Calculations on an O atom (bonded to 1 In, 1 Ga and 1 Zn at 1.83 to 2.09 Å) (the higher in coupling of 2 such) in amorphous InGaZnO<sub>4</sub> with a low mass density of 4.75 g cm⁻³ (defect-free quenched configuration #7) with DFT (r2SCAN) (remark: such values missed their lab check; a learned potential made the glass) yield a ¹⁷O quadrupolar coupling constant C_Q of 5.15 MHz and an electric field gradient asymmetry parameter of 0.64.